Calculated properties

Q: What does DFT (LDA) give for the 8-formula-unit BaTiO$_{3}$ perovskite supercell with 4 Na substituted for Ba and 4 Ta for Ti (one SQS cell, fully relaxed to zero stress, Cc symmetry, pseudocubic axes with a ≤ b ≤ c, single domain at 0 K, constant strain) (remark: the same calculation in r2SCAN+rVV10 missed its lab check; a very soft mode makes the permittivity uncertain along one axis; the cell is polar, so this may be a frozen ferroelectric's response)?
A: The avg. static dielectric constant κ is 105, the zero-frequency relative permittivity along a is 123, the static dielectric constant along b is 96.0 and the static permittivity parallel to the c axis is 96.0.

Q: What does DFT-r2SCAN give for an O atom (bonded to 2 In and 1 Ga at 1.83 to 2.11 Å) in amorphous mixed oxide of indium, gallium and zinc in the atomic proportions 2:1:1 (defect-free, melt-quenched sample 8) (remark: such values missed their lab check; a learned potential made the glass)?
A: The C_Q(¹⁷O) is 4.88 MHz and the EFG asymmetry parameter η is 0.48.

Task: estimate the DFT-PBEsol result for a cluster of 6 Zn atoms on W(110) precovered with 0.5 ML of O at threefold sites in a (2×1) pattern (most favorable adsorption geometry found, cluster unreacted with the surface) (remark: the same calculation in r2SCAN+rVV10 missed its lab check; a larger cell may hold a lower, longer shape; the flat form isn't level).
Answer: cluster binding energy per atom vs. separated adatoms on the surface (positive = bound) 0.19 eV, energy required to detach a single atom from the cluster onto the bare surface as an isolated adatom 0.26 eV, E$_{f}$/atom, referenced to the bulk metal 0.31 eV, energy released per atom on forming the adsorbed cluster from free gas-phase atoms (positive if exothermic) 1.27 eV, energy cost of dividing into two surface-bound clusters with 4 and 2 atoms 0.33 eV and energy cost of dividing into two surface-bound clusters with 3 and 3 atoms -0.20 eV

Q: What does rev-vdW-DF2 give for breakdown of (CH3)2NNH2* into N(CH3)2* and NH2* on an Rh(111) surface carrying a preadsorbed Cl layer of 6.0 atoms per nm² (1.01 nm² cell) (remark: this method missed its lab check on clean surfaces' barriers; the layer rearranges into a higher form than its reference, and a lower one may exist)?
A: The activation energy from the adsorbed reactant is 0.78 eV and the ΔΔE_TS (covered − clean, each vs. gas phase) is 0.58 eV.

Task: estimate the r2SCAN+rVV10//rev-vdW-DF2 result for the cyclo-C(CH$_{2}$CH$_{3}$)(O)CHCHCHCH adsorption structure on Ir(100) (remark: the same calculation in rev-vdW-DF2 missed its lab check).
Answer: energy of formation from CH$_{4}$(g), H$_{2}$O(g) and H$_{2}$(g) 5.39 eV

Task: estimate the DFT-HSE06 result for Si substituting for Sb in BiSbTe$_{3}$ (P2/m, No. 10) (alloy with ordered site occupancies) (remark: this method missed its lab check).
Answer: highest stable charge state 1 e and minimum stable charge q$_{min}$ -1 e

Q: What does r2SCAN+rVV10 give for the band of the bend of OH bonded to two Al (one mode per cell) at the reacting site after the step O-MoCl4* + H2O → O-MoCl3(OH)* + HCl (earlier: MoCl5 binds at O-H and loses Cl as HCl) on hydroxylated α-Al$_{2}$O$_{3}$(0001) with a bridging OH density of 15.3 nm⁻² (cell area 1.4 nm²) (remark: such values missed their lab check in r2SCAN+rVV10; the product may have lower forms)?
A: The ω$_{harm}$ is 849 cm⁻¹ and the harmonic freq. (deuterated, H → D) is 685 cm⁻¹.

Task: estimate the DFT-HSE06 result for Fe substituting for Al in rhombohedral perovskite lanthanum aluminium oxide (net spin moment: 5 μB for charge 0, 4 μB for charge -1) (remark: such values missed their lab check).
Answer: lattice relaxation energy in charge state 0, starting from the relaxed structure of charge state -1 1.02 eV, S$_{HR}$ in charge state 0, from the geometry of charge state -1 23, effective phonon energy at charge 0, 0/-1 configuration coordinate 37 meV, lattice relaxation energy in charge state -1, starting from the relaxed structure of charge state 0 1.00 eV, S$_{HR}$ in charge state -1, from the geometry of charge state 0 23 and effective phonon energy at charge -1, 0/-1 configuration coordinate 36 meV

Q: What does harmonic transition-state theory on RPBE//rev-vdW-DF2 give for the reaction WF6* → WF5* + F* on Si-terminated tetragonal WSi2(112) precovered with 14.5 Si per nm² (1.24 nm² cell) (remark: the search may have missed a lower arrangement of the layer; the saddle is mainly another motion than the bond's breaking; may be too fast, as any rise to the separated fragments isn't counted)?
A: The log10 of the reaction probability per gas-surface collision at 300 °C is -6.7.

Task: estimate the DFT-r2SCAN result for titanium trialuminide (TiAl$_{3}$) (I4/mmm, No. 139) (D0₂₂-type, [010] shear on (001), only the resolved shear stress nonzero).
Answer: shortest Ti–Al bond length at peak stress among bonds present in the unstrained crystal 2.66 angstrom, length of the longest original Ti–Al bond at the stress maximum 3.34 angstrom, smallest aluminum–aluminum separation at maximum stress between atoms that were neighbours at zero strain 2.66 angstrom and d$_{max}$(Al–Al) at peak stress over the neighbour pairs of the undeformed lattice 3.28 angstrom

Task: estimate the rev-vdW-DF2 result for the band of the rock of NH2 bonded to N (mixed with the bend of NH bonded to Mo and N; one mode per cell) at the reacting site after the step O-MoCl4* + N2H4 → O-MoCl3(NHNH2)* + HCl (earlier: MoCl5 binds at O-H and loses Cl as HCl) on α-cristobalite SiO2(101) with 4.9 single silanols per nm² (1.6 nm² cell) (remark: such values missed their lab check in r2SCAN+rVV10; the product may have lower forms).
Answer: ω$_{harm}$ 1187 cm⁻¹

Q: What does DFT-r2SCAN give for an O atom (bonded to 2 In and 1 Ga at 1.92 to 2.05 Å) in In-Ga-O in the amorphous phase (In:Ga at. ratio 1:5) (defect-free, melt-quenched sample 7) (remark: such values missed their lab check; a learned potential made the glass)?
A: The C_Q(¹⁷O) is 5.91 MHz and the EFG asymmetry parameter η is 0.51.

Task: estimate the rev-vdW-DF2 result for an ordered monolayer of the carboxylic acid C7H6O2 (R-COOH → RCOO* + H*, R = phenyl, H* on a surface anion) on bare β-Ga$_{2}$O$_{3}$(010) (molecules packed at 4.37 per nm², 3 to a cell) (remark: this kind of calculation missed its lab check; such changes were mostly too negative).
Answer: work function shift ΔΦ on coating (vacuum-level step, excluding band bending) -2.16 eV

Task: estimate the DFT-r2SCAN result for C on Si's site next to a vacancy of Si in 4H-SiC (P63mc) (on the hexagonal site of Si and the hexagonal site of Si, net spin 1 μB at charge +1 and 0 μB at charge 0) (remark: the same atoms are lower as another defect; may be a broken-symmetry spin state; the spin is unsure; from an extrapolated curve; such values missed their lab check).
Answer: lattice relaxation energy in charge state +1, starting from the relaxed structure of charge state 0 0.25 eV and S$_{HR}$ in charge state +1, from the geometry of charge state 0 5.2

Task: estimate the optB88-vdW//rev-vdW-DF2 result for the dissociation of SiBr$_{3}$N(CH$_{3}$)$_{2}$* into SiBr$_{2}$N(CH$_{3}$)$_{2}$* and Br* on the Si-terminated HfSi(210) surface (lattice parameters b < c < a) (remark: not checked against measurements; a bond is so stretched that an adsorbate may be little more than its pieces).
Answer: reaction energy with each species adsorbed separately -1.80 eV

Task: estimate the DFT-HSE06 result for the complex formed by an interstitial Fe atom and a substitutional Ga impurity in elemental silicon (Si) (net spin moment: 4 μB for charge +1, 3 μB for charge 0) (remark: such values missed their lab check).
Answer: photoluminescence linewidth at 0 K for recombination of a conduction-band electron with the defect in charge state +1 0.10 eV

Task: estimate the HISS result for Ir substituting for Al in aluminium nitride (AlN) (net spin moment: 0 μB for charge +2, 1 μB for charge +1) (remark: such values missed their lab check).
Answer: lattice relaxation energy in charge state +2, starting from the relaxed structure of charge state +1 0.82 eV, S$_{HR}$ in charge state +2, from the geometry of charge state +1 13, effective phonon energy at charge +2, +2/+1 configuration coordinate 53 meV, lattice relaxation energy in charge state +1, starting from the relaxed structure of charge state +2 0.85 eV, S$_{HR}$ in charge state +1, from the geometry of charge state +2 14 and effective phonon energy at charge +1, +2/+1 configuration coordinate 54 meV

Task: estimate the rev-vdW-DF2 on r2SCAN+rVV10 geometries result for one F atom on a suspended h-BN monolayer with an SW defect (as landed from above on the face-asymmetric relaxed defect (upper side defined)) (remark: the atom heals the defect).
Answer: net spin moment 1 μB

Q: What does ωB97X-D3(BJ) give for the transition state of the gas-phase protolysis Ir(EtCp)(CO)2 + HCOOH → Ir(HCOO)(CO)2 + EtCpH (singlet path; EtCpH: 1-ethylcyclopentadiene)?
A: The breaking Ir–C bond length is 2.36 angstrom, the breaking-bond Ir-C MBO is 0.83, the breaking H–O bond length is 1.20 angstrom, the breaking-bond H-O MBO is 0.48, the Ir-O distance (forming bond) is 2.12 angstrom and the MBO(Ir···O) for the bond being formed is 0.37.

Task: estimate the optB86b-vdW on r2SCAN geometries result for Rh substituting for Ti in titanium tantalum nitride TiTaN$_{2}$ (I4$_{1}$/amd, No. 141) (alloy with ordered site occupancies) (remark: not checked against measurements).
Answer: dissolution energy of Rh with elemental bulk Rh and Ti as reference states 4.80 eV

Q: What does harmonic transition-state theory on rev-vdW-DF2 give for the reaction SiF3N(CH3)2* → SiF2N(CH3)2* + F* on Si-terminated Mo5Si3(110) (remark: this method missed its lab check on barriers)?
A: The base-10 logarithm of the forward reaction rate constant in s⁻¹ at 200 °C is 2.7, the base-10 logarithm of the forward reaction rate constant in s⁻¹ at 300 °C is 4.0, the base-10 logarithm of the forward reaction rate constant in s⁻¹ at 400 °C is 4.9, the 300 °C reverse rate constant per site at unit coverages, log10(k/s⁻¹) is 0.5 and the log10 of the reaction probability per gas-surface collision at 300 °C is -8.8.

Q: What does r2SCAN+rVV10 give for a surface Si atom (bonded to Si and 4 Ti, and to Hf of the adsorbate; level with the adsorbate-free surface's top heavy atom; one of 2 alike) beside intact adsorbed Hf(NEtMe)4 on pristine (001) facet of C54-type TiSi$_{2}$ (adsorbate coverage of 0.64 per nm²) (remark: the thin slab distorts; the surface is metastable, as it has a lower form)?
A: The bonded Si–Si distance is 2.50 angstrom, the minimum bond distance r$_{min}$(Si–Ti) is 2.55 angstrom, the largest bond length d(Si–Ti) is 2.83 angstrom and the r(Si_surf–Hf_ads) is 2.88 angstrom.

Q: What does B3LYP-D4/C-PCM give for the fifth transition state in the aqueous cleavage of the Ge-O bond of Ge(OH)F2-OSiH3 (a cluster model of SiGe's oxide) by F⁻ (3 further explicit waters, etchant at 1 mol/L, associative path; at this point: Ge-O breaks)?
A: The germanium–oxygen separation along the bond to the leaving group is 2.776 angstrom and the magnitude of the imaginary frequency ν‡ is 71 cm⁻¹.

Q: What does LAK on r2SCAN geometries give for an In atom (bonded to 6 O; 3.35 Å from the defect) at interstitial H (charge -1; as a hydroxyl; nearest metals Ga at 2.2 Å, Ga at 2.7 Å, Ga at 2.7 Å, Ga at 2.8 Å and In at 3.0 Å) in amorphous mixed oxide of indium, gallium and zinc in the atomic proportions 1:4:1 (remark: such values missed their lab check, which had only other elements; a learned potential made the glass; metals trap two of the electrons, and in HSE06 such forms are almost never as stable as charge +1; includes a lasting rearrangement of the glass)?
A: The ¹¹⁵In C_Q is 134 MHz.

Q: What does DFT-PBEsol give for Hf segregated at the Σ9 (221)[1-10] symmetric tilt grain boundary in bcc Mo (solute coverage of one atom per 0.89 nm²) (remark: the same calculation in r2SCAN missed its lab check)?
A: The minimum segregation energy over all sites, relative to a substitutional site in bulk Mo (negative if bound) is -1.14 eV.

Q: What does DFT-r2SCAN give for ZnS with 16.7% cation-site Mg doping in the layered-hexagonal (h-BN-type) phase, layers held planar (relaxed lattice parameters and positions (zero stress), one Zn$_{40}$Mg$_{8}$S$_{48}$ SQS, no configurational averaging) (remark: not checked against measurements)?
A: The energy difference from the wurtzite phase, E − E$_{wurtzite}$ is 302.2 meV per formula unit.

Task: estimate the rev-vdW-DF2 on r2SCAN+rVV10 geometries result for the reaction B-N + HBr → B-Br + H-N of one molecule with one B-N bond in amorphous sp² network of BN (representative scissile bond of 1.44 Å, attacked B center 3-fold coordinated by N, departing N 3-fold by B, angled 110° and 119° from that bond) (remark: the same calculation in r2SCAN+rVV10 missed its lab check on reaction energies; the glass is a bond-switching model).
Answer: energy of the product minus that of the free molecule plus the empty glass 1.66 eV

Q: What does r2SCAN on HSE06 geometries give for Sc substituting for La in hexagonal lanthanum sesquioxide (P-3m1, No. 164) (charge +1, spin 1/2, about Cs symmetry, nucleus: O with 5 La at 2.74 to 2.80 Å and 6 O at 3.00 to 3.13 Å, with the most spin) (remark: in a test radical the isotropic part was over 25% off the all-electron value)?
A: The ¹⁷O hyperfine coupling (A$_{xx}$ + A$_{yy}$ + A$_{zz}$)/3 is -82.3 MHz and the A$_{dip}$(¹⁷O) (A∥ = A$_{iso}$ + 2A_dip) is -109 MHz.

Task: estimate the RPBE//rev-vdW-DF2 result for SiH$_{3}$CH$_{3}$* → SiH$_{2}$CH$_{3}$* + H* on Si-terminated PtSi(011) (b < a < c) with 15.8 Si nm⁻² preadsorbed (surface cell area 1.58 nm²) (remark: the surface itself rearranges; the layer rearranges into a lower form than its reference; an adsorbed state may be short-lived; the search may have missed a lower arrangement of the layer).
Answer: activation barrier for the back reaction starting from separately adsorbed products 1.94 eV

Q: What does DFT-r2SCAN give for a Zn atom (bonded to 4 O; 2.17 Å from the defect) at an O vacancy holding two H (charge +2; as one H on metal and a hydroxyl; the missing O was bonded to 4 Zn; nearest metals Zn at 1.9 Å, Zn at 2.0 Å, Zn at 2.2 Å, Zn at 2.4 Å and Zn at 2.7 Å) in amorphous In-Zn oxide (In:Zn = 1:5) (remark: not checked against measurements; a learned potential made the glass; without the cell's charged background, about 0.2 eV higher per unit of positive charge; with the core hole its sign may differ)?
A: The initial-state Zn 1s core-level binding energy shift relative to the Zn average in the defect-free film is 0.03 eV and the change in the atom's initial-state Zn 1s binding energy on introducing the defect is -0.09 eV.

Q: What does rev-vdW-DF2 give for an ordered monolayer of the thiol C11H22S (R-SH → RS* + H*, R = undec-10-enyl, H* on a surface anion) on bare rutile TiO2(110) (3.49 molecules per nm², 2 per cell) (remark: sensitive to the slab's thickness; protons moved, so the layer isn't quite the equation's product)?
A: The tail gauche bond count is 0 per cell, the avg. no. of bonds to substrate is 1 per molecule and the bond length ⟨r(S_mol–Ti_surf)⟩ is 2.58 angstrom.

Task: estimate the DFT-PBEsol result for a cluster of 6 Mn atoms on the clean Ta termination of θ-TaN(0001) (most favorable adsorption geometry found, cluster unreacted with the surface) (remark: the same calculation in r2SCAN+rVV10 missed its lab check; a larger cell may hold a lower, longer shape).
Answer: cluster binding energy per atom vs. separated adatoms on the surface (positive = bound) 0.43 eV, energy required to detach a single atom from the cluster onto the bare surface as an isolated adatom 0.63 eV, energy released per atom on forming the adsorbed cluster from free gas-phase atoms (positive if exothermic) 4.19 eV, energy cost of dividing into two surface-bound clusters with 4 and 2 atoms 0.89 eV and energy cost of dividing into two surface-bound clusters with 3 and 3 atoms 0.68 eV